Formula  Space group  Method  Remark  Formation enthalpy [eV atom⁻¹]  lab value
triclinic Rb4SnO4  P-1  MACE-MPA-0 (machine-learned potential)  -  -1.6  -
orthorhombic TiVO4  Cmmm  GGA-PBE  -  -2.7  -
rhombohedral Ba2LaIrO6  R-3  GGA-PBEsol  doubtful: it includes the strain energy of another functional's geometry  -2.4  -
orthorhombic Sc2PbS4  Pnma  r²SCAN  doubtful: it includes the strain energy of another functional's geometry  -1.8  -
tetragonal WMoO6  P4/mmm  r²SCAN  -  -2.1  -
monoclinic Al2NP  Cm  r²SCAN  doubtful: it includes the strain energy of another functional's geometry  -0.9  -
orthorhombic Rh2CoSi4  Pnma  GGA-PBE  -  -0.6  -
trigonal In2GaBN4  P3m1  MACE-MPA-0 (machine-learned potential)  -  0.0  -
orthorhombic scandium tantalate  Pnc2  GGA-PBEsol  -  -3.2  -
ZrPtSiP  P4/nmm  GGA-PBEsol  -  -0.8  -
rhombohedral Au3AsS3  R3m  r²SCAN  -  0.3  -
L12 Ni3Pd  -  PET-OMat-S (machine-learned potential)  -  0.0  -
ZnAl2P2I2  R3m  LDA  -  -0.3  -
LaPdIn  P-62m  PW91  doubtful: it includes the strain energy of another functional's geometry  -0.8  -
rhombohedral STO  R3m  GGA-PBE  doubtful: it includes the strain energy of another functional's geometry  -3.1  SrTiO3 (Pm-3m): formation enthalpy = -398.9 kcal/mol
trigonal MgHgZnS3  P3m1  SevenNet-l3i5 (machine-learned potential)  -  -0.6  -
InBi  R-3m  PET-OMat-S (machine-learned potential)  -  0.1  -
rhombohedral RuNiSi4  R-3m  GGA-PBE  -  -0.3  -
hexagonal WReS2Te2  P-6m2  GGA-PBE  doubtful: it includes the strain energy of another functional's geometry  -0.2  -
cubic AsCu3  Pm-3m  MACE-MPA-0 (machine-learned potential)  -  0.0  AsCu3 (phase not stated): formation enthalpy = -2.8 kcal/mol (298 K)
monoclinic AgH4YO4  P2/m  SevenNet-l3i5+D3(BJ) (machine-learned potential)  -  -1.5  -
tetragonal Li2TaNbSe6  P4/m  GGA-PBEsol  -  -0.7  -
monoclinic CsCuMnF6  C2/c  PBE+U  -  -2.6  -
trigonal InGaAlP3  P3m1  GGA-PBEsol  -  -0.4  -
rhombohedral CdMgTe2  R3m  GGA-PBEsol  -  -0.6  -
CoMn2ReO6  P-1  PBE+U  -  -1.8  -
orthorhombic KLaHf2O6  Amm2  r2SCAN+rVV10  doubtful: it includes the strain energy of another functional's geometry  -3.6  -
monoclinic YAlSi2O7  C2  r²SCAN  -  -3.3  -
CaCdAsI  P-6m2  SCAN  -  -0.7  -
rhombohedral Cr2AlNbTe6  R3  GGA-PBEsol  -  -0.2  -
AuCdGe8  Cmmm  PET-OMat-S (machine-learned potential)  -  0.2  -
CuAu-ordered Ga2AsSb  P-4m2  GGA-PBE  -  -0.2  -